Ag6BiSbS4Se4 (P1) by r2SCAN → avg. distance from Bi to its 4 NNs 2.600 Å